Calculated properties

Compound & Space group & Functional & Shear modulus [GPa] & Elastic modulus [GPa] \\
\hline
ZnPd2FeP & P4/nmm & r²SCAN & 51 & 137 \\